Simulation summary

HSE06+D3 gives Zn2TeSe (space group R3m) a formation energy per atom of -0.65 eV atom⁻¹. r2SCAN predicts that the (102) surface of CdGa2SnN4 (space group I-4) has a surface energy σ of 1.69 J m⁻². r2SCAN+rVV10 predicts that Sb8Te (space group C2/m) has a formation energy per atom of 0.00 eV atom⁻¹. r2SCAN predicts that Gd2Pd2O7 (space group Imma) has a cell volume per atom of 12.1 Å³ per atom. HSE06 predicts that Na3TaO4 (space group I-43m) has a calculated minimum direct band gap of 6.40 eV. r2SCAN gives Cr2MnC2 (space group Cmcm) a compression modulus of 221 GPa. PBEsol predicts that Hf9ZrInGa3C6Sb (space group P3m1) has a formation energy per atom of -0.81 eV atom⁻¹. r2SCAN gives Ti16Ni47 (space group C2/m) (no spin) a cell volume per atom of 11.5 Å³ per atom.